Computed values

[r²SCAN-D4//ωB97X-D3(BJ)] the gas-phase protolysis Si(CH3)4 + HBr → SiBr(CH3)3 + CH4: reaction enthalpy at 298 K = -112.9 kJ/mol
[HSE06 hybrid DFT] sapphire (Al₂O₃), vacancy–Hf defect pair (v_Al–Hf_Al), charge +1, spin 3/2, about C1 symmetry, nucleus: O with 4 Al at 1.88 to 2.05 Å, 5.12 Å from the atom with the most spin (remark: the ground state is unsure): isotropic ¹⁷O hyperfine coupling a = -10.7 MHz, axial ¹⁷O hyperfine coupling b (A∥ = a + 2b) = -11.3 MHz, quadrupole coupling eQVzz/h of ¹⁷O = -1.56 MHz, field-gradient asymmetry η = 0.69, net spin on the atom (in its Voronoi cell) = 0.196 electrons, net s spin on the atom (in its PAW sphere) = 0.005 electrons
[B3LYP-D4/C-PCM] intermediate in the aqueous oxidation of the Ge-Ge bond of GeH2(OH)-GeH3 (a cluster model of germanium) by peracetic acid with HF, 3 further explicit waters, etchant at 1 mol/L, its parts already together, multistep oxidation; at this point: adduct: Ge-Ge distance (bond to the leaving group) = 2.436 Å
[PBE0-D3(BJ)//ωB97X-D3(BJ)] gas-phase ligand exchange Cu(dmap)2 + BCl3 → Cu(dmap)Cl + BCl2OCH(CH2N(CH3)2)(CH3), dmap: 1-dimethylamino-2-propoxide (remark: not checked against measurements; the saddle lies below the separated products): activation enthalpy at 298 K (from separated reactants, doublet path) = -144.7 kJ/mol
[r2SCAN meta-GGA] amorphous In-Ga oxide (In:Ga = 3:1), In atom (bonded to 6 O and 1 H; to 6 O without the defect; 2.15 Å from the defect) at interstitial H (charge -1; as H on metal; nearest metals In at 1.8 Å, In at 2.1 Å, In at 2.3 Å, In at 2.8 Å and In at 3.5 Å) (remark: such values missed their lab check, which had only other elements; a learned potential made the glass; usually not the lowest form at this charge): quadrupole coupling C_Q of ¹¹⁵In = -321 MHz, field-gradient asymmetry η = 0.34
[HSE06 hybrid DFT] N on O's site near the interface of amorphous Al2O3 on amorphous InGaZn4O7, 2.2 Å into the amorphous InGaZn4O7 from interface 1 (remark: one site in one model; includes a wider rearrangement of the stack; this method missed its lab check): transition level above valence band of amorphous InGaZn4O7 (+5/+4) = 1.15 eV, transition level above valence band of amorphous InGaZn4O7 (+4/0) = 1.44 eV
[finite-field PBEsol] amorphous SiO₂ with 4.1 OH/nm², those unreacted O-H bonds that were held in place (2 per cell) around the step O-H* + SiH3(NiPr2) → O-SiH3* + HNiPr2, A_cell = 1.5 nm² (remark: not checked against measurements; one small patch, and a learned potential made the glass; each bond is taken as a local mode): summed infrared intensity of their stretches (before the step, field normal to the surface) = 32 km/mol
[r2SCAN meta-GGA] amorphous In-Ga-Zn oxide (In:Ga:Zn = 1:1:2), H atom (neighbours Ga at 1.51 Å (which has 3 O), Zn at 2.15 Å (4 O); nearest O at 2.14 and 2.47 Å) at an O vacancy with one H 3.4 Å away (charge 0; as H on metal; the missing O was bonded to 2 Ga and 1 Zn; the metals nearest to the vacant site are Ga at 1.3 Å, Ga at 2.0 Å, Zn at 2.6 Å, Zn at 3.1 Å and Zn at 3.4 Å) (remark: a learned potential made the glass; this form is never the stable one in HSE06): net s spin on the atom (in its PAW sphere) = 0.001 electrons
[transition-state theory on PBEsol with r²SCAN+rVV10's prefactor] isolated Mn atom adsorbed at the B-type ledge of Au(111) (triangular microfacet geometry) (remark: the same calculation in r2SCAN+rVV10 missed its lab check on barriers; the adatom is metastable, as it's lower once it enters or rearranges the surface; the prefactor is assumed, and may be tenfold off; only a scale, as the barrier is under 3 kT): rate per path of descending the step by exchange (25 °C) = 2.7e+11 s⁻¹, rate per path of descending the step by exchange (100 °C) = 4.1e+11 s⁻¹, rate per path of descending the step by exchange (250 °C) = 6.7e+11 s⁻¹, rate per path of descending the step by exchange (400 °C) = 8.9e+11 s⁻¹
[DD-PBE0 on HSE06 geometries] tetragonal rutile SnO₂, In–Ga defect pair (In_Sn–Ga_Sn), charge -1, spin 1/2, about Cs symmetry, nucleus: Sn with 6 O at 2.04 to 2.07 Å, 4.78 Å from the atom with the most spin (remark: the isotropic part lacks core polarization): isotropic ¹¹⁹Sn hyperfine coupling a = 13.5 MHz, axial ¹¹⁹Sn hyperfine coupling b (A∥ = a + 2b) = 0.42 MHz
[r2SCAN meta-GGA] F-modified a-HfO₂ (O → 2 F, 7.5 per nm²), initially bare, recoil ejection of HfF5 from the surface, outward-normal kick to the whole HfF₅ group incl. shared ligands, 2 Hf-F and 4 F-Hf bonds to the surface, Hf 1.82 Å below the highest atom, 1.19 nm² cell, 0 K (remark: not checked against measurements; a learned potential made the glass): frozen-atom removal energy (to take neutral HfF5 far away with every atom frozen) = 14.51 eV
[r²SCAN molecular dynamics] reorganized amorphous Si₃N₄ network with fluorine and NH present, one impact of a neutral 15 eV Ar atom, normal incidence, aimed 0.1 Å from the highest Si atom, on a line passing 0.69 Å from an F 0.6 Å above the top and 0.10 Å from an Si 0.8 Å below the top, slab at 0 K (remark: not checked against measurements; one trajectory, not a mean; a learned potential made the glass): kinetic energy of the reflected Ar = 1.95 eV, share of its energy that the reflected Ar keeps = 13.0 %, exit angle of the reflected Ar (from the normal) = 48 degrees, scattering angle of the reflected Ar (from its incident direction) = 132 degrees
[RPBE] lattice diffusion of Cl in W (remark: the same calculation in r2SCAN missed its lab check): migration barrier of the pair of substitutional Cl and a vacancy on W sites = 2.60 eV, migration barrier of the Cl interstitial or interstitialcy = 0.09 eV
[r²SCAN molecular dynamics] hexagonal GaN (space group P6₃mc, no. 186), N primary knock-on atom (PKA), wurtzite-type, 192-atom supercell at 0 K, recoil atom 4-fold coordinated by Ga, launched along [-0.37 1 -0.63 0.32], 20° from head-on with a bonding partner, Ga atom 1.8 Å along the launch line and 0.7 Å off it: greatest kinetic energy of any other atom (after a recoil of 11.9 eV) = 3.0 eV, greatest kinetic energy of any other atom (after a recoil of 14.3 eV) = 3.7 eV, greatest kinetic energy of any other atom (after a recoil of 17.2 eV) = 4.4 eV, greatest kinetic energy of any other atom (after a recoil of 20.6 eV) = 5.3 eV, greatest kinetic energy of any other atom (after a recoil of 24.8 eV) = 6.3 eV, greatest kinetic energy of any other atom (after a recoil of 27.1 eV) = 6.9 eV
[PBEsol ΔSCF on HSE06 geometries] SiO2 on Si(110), Si atom (bonded to 3 O at 1.60 to 1.62 Å and 1 Si at 2.34 Å; bonded to the added O; 1.4 Å into the amorphous SiO2 from the interface) at a Si dangling bond (backed by two O and one Si) with added O (charge -1; 1.8 Å into the amorphous SiO2 from the interface) in a stack (remark: atoms' shifts narrowly missed their lab check; one small model of the interface; the frozen core made Si's shifts 12% too large in test molecules): core-level Si 2p binding-energy shift (relative to the same atom without the defect) = 0.32 eV, initial-state part of the Si 2p shift (relative to the same atom without the defect) = 0.19 eV, final-state (screening) part of the Si 2p shift (relative to the same atom without the defect) = 0.13 eV
[HSE06 on r²SCAN geometries] amorphous Ga-Zn oxide (Ga:Zn = 1:1), O atom (bonded to 1 Ga and 2 Zn at 1.81 to 1.98 Å) (the higher in coupling of 2 such), defect-free, quenched sample 5 (remark: such values missed their lab check; a learned potential made the glass): quadrupole coupling C_Q of ¹⁷O = 5.43 MHz
[r²SCAN molecular dynamics] Si(111), with one H on each top Si atom, one impact of a neutral 25 eV Ar atom, incident along the normal, aimed at a point 0.1 Å from the highest Si atom, on a line that passes 0.10 Å from H 1.5 Å above the top and 0.10 Å from Si at the top, slab at 0 K, depths below the host's highest atom, negative above it (remark: one trajectory, not a mean): gain in potential energy (at 35.1 fs) = 9.96 eV, gain in potential energy (at 46.7 fs) = 9.31 eV, gain in potential energy (at 112.8 fs) = 15.47 eV, gain in potential energy (at 195.2 fs) = 13.71 eV, gain in potential energy (at 273.1 fs) = 11.43 eV, gain in potential energy (at 308.8 fs) = 11.22 eV
[optB88-vdW//rev-vdW-DF2] the reaction (CH3)2NNH2* → N(CH3)2* + NH2* on Rh(111) precovered with 9.9 F per nm², 1.01 nm² cell (remark: the same calculation in rev-vdW-DF2 missed its lab check on clean surfaces' barriers; the barrier may be too high, as the path starts above the reactants' lowest state; any barrier to entering the layer is left out): energy of the transition state relative to the gas-phase reactant = -1.89 eV
[binary-encounter-Bethe (BEB) theory on G0W0 levels//ωB97X-D3(BJ)] gaseous ZrHCl2, name: dichlorohydridozirconium (remark: not checked against measurements): total electron-impact ionization cross section at 10 eV = 0.221 Å², total electron-impact ionization cross section at 12 eV = 0.565 Å², total electron-impact ionization cross section at 15 eV = 2.47 Å², total electron-impact ionization cross section at 20 eV = 5.60 Å², total electron-impact ionization cross section at 30 eV = 9.27 Å², total electron-impact ionization cross section at 50 eV = 11.8 Å²
[binary-encounter-Bethe (BEB) theory on Hartree-Fock orbitals with an ωB97M-V threshold] gaseous SiF3Br, name: bromotrifluorosilane (remark: this method missed its lab check; its ionization threshold is unsure): peak total electron-impact ionization cross section = 8.12 Å²
[ωB97M-V/SMD//B3LYP-D4] second transition state in the aqueous cleavage of the Si-Si bond of Si(OH)3-Si(SiH3)(GeH3)2 (a cluster model of SiGe) by HF2⁻, 3 further explicit waters, etchant at 1 mol/L, associative path; at this point: Si-Si breaks: Si-Si Wiberg bond order (bond to the leaving group) = 0.46, intrinsic atomic orbital charge on the central Si = 1.79 e, intrinsic atomic orbital charge on the leaving Si = -0.37 e
[r²SCAN on r²SCAN+rVV10 geometries] amorphous sp²-bonded BN, reaction B-N + HCl → B-Cl + H-N of one molecule with one B-N bond, at one 1.51 Å bond picked for a low product, with the attacked B bonded to 3 N, and the leaving N to 3 B at angles of 105° and 135° to the bond (remark: the same calculation in r2SCAN+rVV10 missed its lab check on reaction energies; the glass is a bond-switching model; the molecule splits at another bond first): reaction energy (from the free gas and the empty glass, negative if favourable) = -2.20 eV
[r²SCAN+rVV10] H-terminated 4H-SiC(0001̄) (one H per surface C atom), etch step H(g) → H (on the site's own C), with the surface's Si-C (the named bond) parted, which frees CH4 (the first reaction of H• near the C-Si back bond of (*Si)CH3; once the site has reacted with 2 H2), 0.98 nm² slab model (remark: on the hexagonally stacked one of this polytype's two terraces): zero-point correction to the activation barrier (from the adsorbed state) = 0.02 eV, zero-point correction to the transition-state energy (relative to the separated reactants) = 0.05 eV, zero-point correction to the adsorption energy before reaction = 0.03 eV, zero-point correction to the reaction energy (from the separated reactants to the product) = 0.18 eV
[r²SCAN ΔSCF on r²SCAN+rVV10 geometries] bare Ir(111) surface, C atom (in C5H5; bonded to H and 2 C, and to Ir of the surface; one of 5 alike) of reacted MgCp2 (split into C5H5Mg (on Ir) and C5H5 (on Ir)), areal coverage of 0.98 per square nanometer (remark: its lab check passed, but had no case like this; other products may be lower): core-level C 1s binding energy (from the Fermi level, calibrated to one measured line) = 284.18 eV